crystal	symmetry	functional	volume [Å³ per atom]
Mo2WAl3O12	C2/m	CHGNet 0.3.0 (machine-learned potential)	10.5